EtNH2 adsorbed on bare Ru(0001) (undissociated, 0.99 molecules/nm²) was studied in vdW-DF2 (remark: the same calculation in r2SCAN+rVV10 missed its lab check), where its energy of adsorption, negative when adsorption is favorable equals -1.09 eV.
A C atom (bonded to H and 2 N; C-N 1.31 to 1.37 Å) of intact adsorbed 1,2,4-triazole on dehydrated amorphous SiO2 with strained, exposed Si sites and 1.4 free OH/nm² (coverage 0.69 × 10¹⁴ cm⁻²) was studied in HSE06 ΔSCF on r2SCAN+rVV10 geometries (remark: not checked against measurements; one small patch, and a learned potential made the glass; the surface is metastable, as it has a lower form), where its core-level C 1s binding-energy shift (relative to C bonded to H and 2 N in gaseous triazole, 1.32 and 1.36 Å from its heavy neighbours) equals 1.69 eV.